Calculated properties

the gas-phase reaction Hf(CH3O)(MeCp)2(CH3) + cyclo[OSiH2OSiH2OSiH2] → Hf(OSiH2OSiH2OSiH2OCH3)(MeCp)2(CH3), second reactant: a molecular model of a siloxane ring of three Si; surface modeled: silica; transition-state theory with Eckart tunneling on ωB97M-V//ωB97X-D3(BJ) (remark: not checked against measurements; overstated, as the saddle lies below the reactants); log10 of the reaction probability per collision (100 °C, high-pressure limit) -8.2; log10 of the reaction probability per collision (200 °C, high-pressure limit) -8.2; log10 of the reaction probability per collision (300 °C, high-pressure limit) -8.2; log10 of the reaction probability per collision (400 °C, high-pressure limit) -8.1
Zn substituted at the Zr position in non-crystalline ZrB2, mean value over the sites sampled; r²SCAN (remark: not checked against measurements; a learned potential made the glass; only 2 sites gave a value; sites were chosen for an easy hop of the host's atom); barrier to hop into a neighbouring Zr vacancy 0.53 eV
amorphous SiO2 with 4.1 OH per nm², reaction O-H* + O-Ti(OEt)3* → (O)2Ti(OEt)2* + EtOH (later ligand exchange; following O-H* + Ti(OEt)4 → O-Ti(OEt)3* + EtOH; the grafted Ti is bonded to one O of the surface), 1.45 nm² cell; transition-state theory on RPBE//r2SCAN+rVV10 (remark: r2SCAN+rVV10 missed its lab check on barriers; may be largely strain; one patch of a glass that a learned potential made); log10 of the rate constant of crossing the barrier in s⁻¹ (100 °C) -1.8; log10 of the rate constant of crossing the barrier in s⁻¹ (200 °C) 1.2; log10 of the rate constant of crossing the barrier in s⁻¹ (300 °C) 3.1; log10 of the rate constant of crossing the barrier in s⁻¹ (400 °C) 4.4
interstitial H near the Si4O5N2/Si(001) interface, 1.3 Å on the Si side of interface 1, coordinated by 1 N at charge +1 and by 1 Si at charge -1; HSE06 (remark: one site in one model; shallow levels aren't counted; its depth differs with its charge); stable charge with the Fermi level at the VBM of Si 1 e; stable charge with the Fermi level at the CBM of Si -1 e
SiGe:V (F-43m, N_V = 7.3×10²⁰ cm⁻³, 3.12% of Si sites), ordered-alloy model without spin-orbit coupling, periodic arrangement of neutral dopant atoms, undoped bulk r2SCAN cell dimensions; LAK on r2SCAN geometries (remark: the same calculation in HSE06 missed its lab check); calculated change in the band gap (undoped host with as many holes in jellium) 0.015 eV; optical effective mass (undoped host with as many holes in jellium) 0.335 m_e; unscreened plasma energy (undoped host with as many holes in jellium) 1.74 eV
amorphous phase of In2O3, one H2O molecule, most favorable site in one cell, center to nearest glass atom 1 Å before insertion, shortest contact after insertion 1.32 Å for H–O, no thermal motion; r2SCAN+rVV10 (remark: a learned potential made the glass; bonds of the glass change; for the intact gas, which may also react with the glass); Bader charge of the molecule -0.04 e; longest bond length in the molecule 1.058 Å; largest displacement of an atom of the glass 1.41 Å; strain energy of the glass 1.16 eV; strain energy that stays once the gas is removed 0.41 eV
free-standing (01-11) film of 6 cation layers cut from hexagonal (P-3m1) La2O3, hkl for a 3.9 × 3.9 × 6.1 Å cell, 2×1 in-plane cell, +8 H2O per face per 55 Å²; r2SCAN+rVV10 (remark: not checked against measurements); mean bond length of OH bound to 4 cations (inside the film) 2.65 Å; mean Bader charge of OH bound to 4 cations (inside the film) -0.80 e
monoclinic (P21/c) Hf0.25Zr0.75O2 with Y on 6.25% of the cation sites and compensating vacancies on 1.56% of the O sites, stress-free, one quasi-random Zr23Hf7Y2O63 cell; PBEsol; shortest edge of the pseudocubic cell 5.155 Å; middle edge of the pseudocubic cell 5.207 Å; longest edge of the pseudocubic cell 5.315 Å
zinc-blende AlAs, P interstitial; r2SCAN with HSE06 band edges (remark: a lower state may be missing; the guest may have taken a host atom's site; a charge may not be stable; an unsure finite-size correction; may be too deep); transition level above valence band (+3/+1) 0.12 eV; transition level below conduction band (+3/+1) 1.97 eV
ZnTe in F-43m, Ge on Zn's site, net spin 0 μB at charge +2 and 1 μB at charge +1; HSE06 (remark: such values missed their lab check); relaxation energy (charge +2, from the geometry of charge +1) 0.31 eV; Huang Rhys factor (charge +2, from the geometry of charge +1) 19; effective phonon energy (charge +2, along the +2/+1 configuration coordinate) 15 meV; relaxation energy (charge +1, from the geometry of charge +2) 0.33 eV; Huang Rhys factor (charge +1, from the geometry of charge +2) 21; effective phonon energy (charge +1, along the +2/+1 configuration coordinate) 15 meV
(La, Na) co-doped CaTiO3 perovskite (1 La and 1 Na on Ca sites per 8 f.u.), lowest in energy of the configurations tested, no applied stress, space group Pm, referred to pseudocubic axes a ≤ b ≤ c; PBEsol (remark: not checked against measurements); lattice constant a 3.811 Å; lattice constant b 3.815 Å; lattice constant c 3.832 Å; volume per formula unit 55.71 Å³
W(110)-(2×1) with 0.5 ML of O in threefold hollow sites, N atom (in C6H18N3Ti; bonded to 2 C and Ti; one of 2 alike) of the adsorbed product of the step Ti(NMe2)4 → Ti(NMe2)3* + NMe2*, surface coverage 0.88 nm⁻²; r2SCAN+rVV10 (remark: the product may have lower forms); bond length N-C 1.45 Å; bond length N-Ti 1.92 Å; height above the adsorbate-free surface's top heavy atom 2.8 Å
amorphous In-Ga-Zn-O (In:Ga:Zn = 5:1:3), Zn atom (bonded to 4 O; 3.42 Å from the defect) at interstitial H (charge -1; as H on metal; nearest metals In at 1.8 Å, In at 1.9 Å, Zn at 2.7 Å, Zn at 3.4 Å and In at 3.4 Å); HSE06 on r2SCAN geometries (remark: such values missed their lab check; a learned potential made the glass; usually not the lowest form at this charge; includes a lasting rearrangement of the glass); quadrupole coupling C_Q of ⁶⁷Zn -19.0 MHz
gas-phase dissociative ionization e⁻ + InH(NMe2) → InH + NMe2⁺ (rearranged) + 2 e⁻; PBE0-D3(BJ)//ωB97X-D3(BJ) (remark: not checked against measurements); thermochemical threshold energy at 0 K 6.94 eV
tin-doped P6₃mc InN with 2.78% substitution on the indium sublattice (8.9×10²⁰ dopant atoms/cm³), neutral dopants on a regular lattice, r2SCAN cell of the dopant-free crystal, SOC off; TASK on r2SCAN geometries (remark: not checked against measurements); dopant scattering potential for electrons (rms matrix element times cell volume, between states 0.55 Å⁻¹ apart and 1.44 eV from the band edge) 48 eV Å³
amorphous In-Ga-Zn oxide (In:Ga:Zn = 3:1:1), In atom (with a share of the trapped electrons; neighbours O at 2.23, 2.29, 2.30 and 2.39 Å; nearest metal In at 3.07 Å; 1.78 Å from the defect) at an O vacancy with one H 2.2 Å away (charge -1; as H on metal; the missing O was bonded to 4 In; the metals nearest to the vacant site are In at 1.8 Å, In at 2.0 Å, In at 2.4 Å, In at 2.6 Å and In at 3.7 Å); HSE06 on r2SCAN geometries (remark: such values missed their lab check, which had only other elements; a learned potential made the glass; it may ionize in a larger cell; metals trap two of the electrons, and in HSE06 such forms are almost never as stable as charge +1); quadrupole coupling C_Q of ¹¹⁵In 247 MHz; field-gradient asymmetry η 0.21
short-circuited Mo(110)/HfO2(001)/Mo(110) capacitor with a polar Pca2_1 film, 8 cation planes thick, bcc Mo strained to fit the film, abrupt single-domain model, polarization counted from cubic fluorite, with 1 O added for each outermost cation at its top interface, polarized toward the top interface; r2SCAN+rVV10 (remark: not checked against measurements); out-of-plane electric field in the film (negative if it opposes the polarization) 0.2 MV/cm
Al2Pt in Fm-3m, fluorite phase, relaxed tensile test along [111], constant confining pressure of 8 GPa, σ and ε referenced to the hydrostatically compressed crystal; r²SCAN; transverse strain (perpendicular to the load and to [1-10], at 1% tensile strain) -0.4 %; transverse strain (perpendicular to the load and to [1-10], at 2.5% tensile strain) -0.9 %; transverse strain (perpendicular to the load and to [1-10], at 5% tensile strain) -1.8 %; transverse strain (perpendicular to the load and to [1-10], at 7.5% tensile strain) -2.7 %
baddeleyite (ZrO2), N-on-O substitution next to a Sr-on-Zr substitution, defect charge +3, O site with CN = 3, C1 point symmetry; PBEsol at r2SCAN's lattice; mean distance from N to 2 O neighbours (for the defect's N) 1.276 Å
HfO2 in Pca21, Si-on-Hf substitution next to a Ta-on-Hf substitution, charge state +1, C1 symmetry; PBEsol at r2SCAN's lattice (remark: the structure may be metastable in r2SCAN); mean distance from Si to 4 O neighbours (for the defect's Si) 1.705 Å
substitutional H at the O site in amorphous Al2O3 between two Ru(0001) electrodes, distance to the outermost electrode plane 8.1 Å, interface 1, in am-Al2O3, coordination 3 Al, sheet density 10.5×10¹³ cm⁻²; HSE06 (remark: one site in one model; includes another atom's leaving its site; includes a wider rearrangement of the stack; run without spin; not checked against measurements); formation energy at the electrode's Fermi level (against H2 molecules and O2 molecules) 2.11 eV
SiH3CH3* → CH3* + SiH3* step on a mixed Co/Si-terminated CoSi(100) slab carrying 4.3 co-adsorbed PF3 per nm², supercell area of 1.17 nm²; harmonic transition-state theory on RPBE//rev-vdW-DF2; log10 of the forward rate constant in s⁻¹ (200 °C) -6.4; log10 of the forward rate constant in s⁻¹ (300 °C) -3.1; log10 of the forward rate constant in s⁻¹ (400 °C) -0.9; log10 of the backward rate constant in s⁻¹ (300 °C, per site at unit coverages) 1.4; log10 of the reaction probability per collision from the gas (300 °C, if the layer doesn't block it) -20.0
elementary step Rh(CH2CHCH2)(CO)2* → Rh(CH2CHCH)(CO)2* + H* on H-covered Rh(111) with 9.9 preadsorbed H atoms per nm², supercell area of 1.01 nm²; harmonic transition-state theory on rev-vdW-DF2 (remark: this method missed its lab check on clean surfaces' barriers; the barrier may be too high, as the path starts above the reactants' lowest state; may be too fast, as any rise to the separated fragments isn't counted); log10 of the forward rate constant in s⁻¹ (200 °C) 1.0; log10 of the forward rate constant in s⁻¹ (300 °C) 2.8; log10 of the forward rate constant in s⁻¹ (400 °C) 4.1; log10 of the reaction probability per collision from the gas (300 °C, if the layer doesn't block it) 0.0
amorphous phase of As2Se3, reaction Se-Se + HCl → Se-Cl + H-Se of one molecule with one Se-Se bond, single bond picked as typical, 2.35 Å, attacked Se with Se/As neighbour counts 1/1, leaving Se with Se/As counts 1/1, angle 103° to the bond; PBE0-D3(BJ) on r2SCAN+rVV10 geometries (remark: the same calculation in r2SCAN+rVV10 missed its lab check on reaction energies; a learned potential made the glass); reaction energy (from the free gas and the empty glass, negative if favourable) 0.89 eV